## orthorhombic LiGeB₆ (Cmce)
r²SCAN with the gap of HSE06, with independent particles results
highest principal long-wave refractive index: 2.79
energy of the single oscillator that stands for its dispersion: 6.3 eV